DFT results

Br2 Cd1 Cl1 Rb1 [P2_1/m, No. 11] was studied in PET-OMAD-S (machine-learned potential), where its frequency of the lowest Γ-point optical mode (negative values denote imaginary frequencies) equals 36.23 cm^-1.

LaPdGa5 [P4/mmm] was studied in MS1, where its calculated energy gap equals 0.0 eV.

NiAs-type PtSn [P6_3/mmc, No. 194] ((0001)-plane biaxial strain: -1.5%) was studied in PET-OMat-S (machine-learned potential) (remark: without LO-TO splitting), where its ω_max(Γ) equals 175 cm^-1.

Within r2SCAN+D3(BJ), F5 V1 [P4/n, No. 85] (P = 3 GPa) (remark: without LO-TO splitting) is found to have an ω_max(Γ) of 785 cm^-1.

Mg1 Pt2 Sr1 Zn1 [I-4m2, No. 119] was studied in PBEsol, where its ρλ perpendicular to the c-axis equals 18.76 10⁻¹⁶ Ω m², its ρ × λ parallel to the c axis equals 11.26 10⁻¹⁶ Ω m², its Poisson's ratio (Voigt–Reuss–Hill average) equals 0.347, its longitudinal acoustic velocity (polycrystalline average) equals 3.684 km/s, its aggregate shear-wave velocity VS equals 1.782 km/s and its Debye temperature from elastic constants equals 219.3 K.

Ge3 Y2 Zn1 [P-6m2, No. 187] was studied in PET-OMAD-S (machine-learned potential), where its atomic volume equals 20 A^3/atom.

Within SevenNet-l3i5 (machine-learned potential), Bi1 Ge1 Nd1 [Cmcm, No. 63] is found to have an incompressibility of 55 GPa.

B4 Cl1 F3 Se4 [Amm2, No. 38] was studied in SevenNet-l3i5+D3(BJ) (machine-learned potential), where its atomic volume equals 23 A^3/atom.

I3 La1 [Cmcm, No. 63] was studied in SevenNet-l3i5+D3(BJ) (machine-learned potential), where its atomic volume equals 38 A^3/atom.

Within PBEsol, Ir1 Pt1 [I4_1/amd, No. 141] is found to have a ρλ perpendicular to the c-axis of 4.726 10⁻¹⁶ Ω m² and a ρ × λ parallel to the c axis of 7.856 10⁻¹⁶ Ω m².

Within HISS, Al1 Zr4 [I4/m, No. 87] is found to have an elastic constant C33 of 142.6 GPa, an elastic constant C44 of 70.02 GPa, a Poisson's ratio (Voigt–Reuss–Hill average) of 0.281, a longitudinal acoustic velocity (polycrystalline average) of 5.278 km/s, an aggregate shear-wave velocity VS of 2.914 km/s and a Debye temperature from elastic constants of 345.4 K.

Within r²SCAN, Co6 Ge1 Si2 Zn3 [Cmmm, No. 65] is found to have a mass density of 8.521 g/cm^3, an average nearest-neighbor distance of 2.373 Å, a length of lattice vector a of 3.912 Å, a b of 11.76 Å, a c lattice constant of 5.749 Å and a mean nearest-neighbour (NN) distance of silicon for a coordination number of 8 of 2.352 Å.

Within SCAN, face-centered cubic Zn is found to have a near-Fermi-level density of states (DOS, window half-width ≈ 0.2 eV) of 0.282 states/eV per atom and a mean Fermi velocity ⟨vF⟩ of 14.63 10⁵ m/s.

Within PET-OMat-S+D3(BJ) (machine-learned potential), Ga2 S1 Se1 Te1 [Cm, No. 8] is found to have a formation enthalpy of -0.5 eV atom⁻¹.

Within PBEsol, Al1 Ga6 N8 Y1 [P-42m, No. 111] is found to have an atomic volume of 12 A^3/atom.

When ZnSe (cubic, F-43m) is measured, the band gap is 2.6 eV. ZnSe [R3m] was studied in r2SCAN+D4, where its calculated energy gap equals 2.0 eV.